Calculated properties

double perovskite AuAgCs2Cl6 in I4/mmm, tetragonal by GGA-PBEsol (remark: doubtful) → average high-frequency dielectric constant 10.29, direction-averaged n(0) 3.208